DFT results

With r2SCAN+rVV10, we obtain for RbZnSnCl5 in C2/c a number of 5p electrons per tin atom in filled states of 1.3, a number of 3p electrons per chlorine atom in filled states of 5.6 and an occupied Cl 3p band centre relative to the VBM of -2.83 eV.
With DFT-r2SCAN, we obtain for BaCu2As2 in P4/nmm a number of 5p electrons per barium atom in filled states of 6.0, an occupied Ba 5p band center relative to the Fermi level of -13.15 eV, a number of 3d electrons per copper atom in filled states of 9.7, an occupied Cu 3d band center relative to the Fermi level of -2.89 eV, a number of 4s electrons per arsenic atom in filled states of 1.8 and an occupied As 4s band center relative to the Fermi level of -10.83 eV.
Calculations on C15H12N4O4 in P-1 with r2SCAN+rVV10 yield a number of 2p electrons per carbon atom in filled states of 2.6, an occupied C 2p band centre relative to the VBM of -5.17 eV, a number of 1s electrons per hydrogen atom in filled states of 0.6, an occupied H 1s band centre relative to the VBM of -6.27 eV, a number of 2p electrons per oxygen atom in filled states of 4.7 and an occupied O 2p band centre relative to the VBM of -2.54 eV.
With DFT-r2SCAN, we obtain for Ti4In3 in P63/m a number of 3d electrons per titanium atom in filled states of 2.9, an occupied Ti 3d band center relative to the Fermi level of -1.12 eV, a number of 5s electrons per indium atom in filled states of 1.1, an occupied In 5s band center relative to the Fermi level of -6.06 eV, a number of 5p electrons per indium atom in filled states of 2.4 and an occupied In 5p band center relative to the Fermi level of -2.93 eV.
With DFT-r2SCAN, we obtain for LaPd4In2Al in R-3m a number of 5d electrons per lanthanum atom in filled states of 1.9, an occupied La 5d band center relative to the Fermi level of -2.02 eV, a number of 4f electrons per lanthanum atom in filled states of 0.1, an occupied La 4f band center relative to the Fermi level of -1.83 eV, a number of 4d electrons per palladium atom in filled states of 9.3 and an occupied Pd 4d band center relative to the Fermi level of -3.35 eV.
Calculations on RbGdP4O12 in P21/c with DFT-r2SCAN yield a number of 4p electrons per rubidium atom in filled states of 6.0, an occupied Rb 4p band centre relative to the VBM of -8.07 eV, a number of 5d electrons per gadolinium atom in filled states of 1.1, an occupied Gd 5d band centre relative to the VBM of -3.38 eV, a number of 4f electrons per gadolinium atom in filled states of 7.0 and an occupied Gd 4f band centre relative to the VBM of -1.77 eV.
With r2SCAN+rVV10, we obtain for Ac3AuSiS7 in P63 a number of 5d electrons per gold atom in filled states of 9.6, an occupied Au 5d band centre relative to the VBM of -3.29 eV, a number of 6d electrons per actinium atom in filled states of 1.8, a number of 5f electrons per actinium atom in filled states of 0.5, an occupied Ac 5f band centre relative to the VBM of -2.40 eV and a number of 3p electrons per silicon atom in filled states of 2.2.
With r2SCAN+rVV10, we obtain for Cs2HgGeTe4 in I-42m a number of 4p electrons per germanium atom in filled states of 2.4, a number of 5s electrons per tellurium atom in filled states of 1.8, an occupied Te 5s band centre relative to the VBM of -10.32 eV, a number of 5p electrons per tellurium atom in filled states of 4.7 and an occupied Te 5p band centre relative to the VBM of -1.55 eV.